Computed values

r²SCAN gives TiFeIrGa (F-43m) a B/G ratio of 1.67, a longitudinal speed of sound of 5.62 km s⁻¹, a speed of sound (transverse waves) of 3.25 km s⁻¹, an average speed of sound of 3.60 km s⁻¹, a ΘD of 453 K and a κ_min of 1.2 W/m·K.